First-principles data

Compound	Case	Functional	Remark	Core-level Ti 2p3/2 binding energy (from the Fermi level, calibrated to one measured line) [eV]
pristine TiN(100)	surface Ti atom (bonded to 5 N, and to Co of the adsorbate; level with the adsorbate-free surface's top heavy atom) beside the adsorbed product of the step CCTBA → CO* + C11H10Co2O5* (CCTBA dissociates at its Co-C bond), adsorbed at an areal density of 0.86/nm²	PBEsol ΔSCF on r2SCAN+rVV10 geometries	its lab check passed, but had no case like this; its calibration, in a metal, may not carry over; the product may have lower forms	454.97